formula & symmetry & functional & ΔE_mix vs. R3m GeTe and R3m GeS [meV atom⁻¹] \\
\hline
ordered GeTe0.5S0.5 & Pm, monoclinic & SCAN & 40.90 \\